DFT results

Within revPBE+SOC, Li3Ge [Fm-3m] is found to have an electronic DOS in a window of about ±0.2 eV centered on the Fermi energy of 0.328 states/eV per atom and a Fermi velocity averaged over the Fermi surface of 7.541 10⁵ m/s.
Within GGA-PBEsol, corundum-type Ti2O3 [R-3c] (remark: doubtful) is found to have an electronic DOS in a window of about ±0.2 eV centered on the Fermi energy of 0.410 states/eV per atom.
Within GGA-PBEsol, TaNb3V2C3 [Cm] is found to have an electronic DOS in a window of about ±0.2 eV centered on the Fermi energy of 0.404 states/eV per atom.
Within GGA-PBEsol, ReFe9 [P-6m2, No. 187] is found to have an electronic DOS in a window of about ±0.2 eV centered on the Fermi energy of 1.139 states/eV per atom.
TiNbO4 [I-4m2, No. 119] was studied in GGA-PBEsol, where its electronic DOS in a window of about ±0.2 eV centered on the Fermi energy equals 0.585 states/eV per atom, its spin polarization around the Fermi energy equals 55.39 % and its maximum site-projected spin moment equals 0.391 μ_B.
Within DFT-LDA, MoMnP2Br2 [P-6m2, No. 187] (on the lattice of MoReP2Br2) is found to have an electronic DOS in a window of about ±0.2 eV centered on the Fermi energy of 0.935 states/eV per atom, a spin polarization around the Fermi energy of 2.48 % and a maximum site-projected spin moment of 0.225 μ_B.
A 2D slab of ReSSe was studied in r²SCAN, where its electronic DOS in a window of about ±0.2 eV centered on the Fermi energy equals 0.689 states/eV per atom.
HfV2Nb2N5 [R3m, No. 160] was studied in r²SCAN, where its electronic DOS in a window of about ±0.2 eV centered on the Fermi energy equals 0.590 states/eV per atom.
Mn2Ni4ZnSi [R-3m, No. 166] (on the lattice of Mn2Ni4HgSi) was studied in optB88-vdW, where its electronic DOS in a window of about ±0.2 eV centered on the Fermi energy equals 0.650 states/eV per atom, its spin polarization around the Fermi energy equals -23.57 % and its maximum site-projected spin moment equals 3.358 μ_B.
TaNbC2 [P4/mmm, No. 123] (on the lattice of TaNbN2) was studied in GGA-PBEsol, where its electronic DOS in a window of about ±0.2 eV centered on the Fermi energy equals 0.312 states/eV per atom.
Within DFT-LDA, Li2ZrMoO4 [P-6m2, No. 187] is found to have an electronic DOS in a window of about ±0.2 eV centered on the Fermi energy of 0.651 states/eV per atom.
Within DFT-LDA, CoAu2Cu [C2/m] is found to have an electronic DOS in a window of about ±0.2 eV centered on the Fermi energy of 1.089 states/eV per atom, a Fermi velocity averaged over the Fermi surface of 2.589 10⁵ m/s, a spin polarization around the Fermi energy of -71.89 % and a maximum site-projected spin moment of 1.617 μ_B.
Within GGA-PBE, TiVO4 [I-4m2, No. 119] is found to have an electronic DOS in a window of about ±0.2 eV centered on the Fermi energy of 0.546 states/eV per atom, a spin polarization around the Fermi energy of 95.31 %, a maximum site-projected spin moment of 0.793 μ_B and an energy difference ΔE with respect to the P21/c phase of -3.50 meV/atom.
HfZr3Si4 [Pmm2, No. 25] (on the lattice of HfTi3Si4) was studied in PW91, where its electronic DOS in a window of about ±0.2 eV centered on the Fermi energy equals 0.413 states/eV per atom.
Within DFT-LDA, AuAgPb3 [C2, No. 5] is found to have an electronic DOS in a window of about ±0.2 eV centered on the Fermi energy of 0.438 states/eV per atom.
Ba2GaSbO6 [P4/mmm] was studied in GGA-PBEsol (remark: doubtful), where its electronic DOS in a window of about ±0.2 eV centered on the Fermi energy equals 0.011 states/eV per atom.
Mn2PCl [R-3m] was studied in GGA-PBE (remark: not the ground state), where its electronic DOS in a window of about ±0.2 eV centered on the Fermi energy equals 0.576 states/eV per atom, its Fermi velocity averaged over the Fermi surface equals 2.762 10⁵ m/s, its spin polarization around the Fermi energy equals -15.17 % and its maximum site-projected spin moment equals 2.820 μ_B.
ReSnTe4 [P3m1, No. 156] was studied in vdW-DF-cx, where its electronic DOS in a window of about ±0.2 eV centered on the Fermi energy equals 0.867 states/eV per atom.
Within r²SCAN, Ge2SbGaTe5 [P3m1, No. 156] (-1.2% uniaxial strain along [0001]) is found to have an electronic DOS in a window of about ±0.2 eV centered on the Fermi energy of 0.222 states/eV per atom.
Within vdW-DF-cx, theta-CuGa2 (-0.75% biaxial strain in the (001) plane) is found to have an electronic DOS in a window of about ±0.2 eV centered on the Fermi energy of 0.263 states/eV per atom, a Fermi velocity averaged over the Fermi surface of 10.97 10⁵ m/s, an E(ε) − E(0) of 0.939 meV/atom and a mean in-plane stress σ∥ (positive = tensile) of -1.436 GPa.
Within vdW-DF-cx, Pd6Si2Ge [P-6] is found to have an electronic DOS in a window of about ±0.2 eV centered on the Fermi energy of 0.210 states/eV per atom.
A 2D slab of TiTe2 was studied in DFT-LDA, where its electronic DOS in a window of about ±0.2 eV centered on the Fermi energy equals 0.482 states/eV per atom and its average in-plane Young's modulus Y2D equals 44.87 N/m.
Ru2NiAl3 [Cmmm, No. 65] (-0.75% biaxial strain in the (001) plane) was studied in GGA-PBEsol (remark: doubtful: the average over energy may be far from the value at the Fermi level itself, and can even change the other way), where its electronic DOS in a window of about ±0.2 eV centered on the Fermi energy equals 0.245 states/eV per atom.
Sr2RuSnO6 [C2/m, No. 12] was studied in r²SCAN, where its electronic DOS in a window of about ±0.2 eV centered on the Fermi energy equals 0.430 states/eV per atom, its spin polarization around the Fermi energy equals -100 % and its maximum site-projected spin moment equals 1.476 μ_B.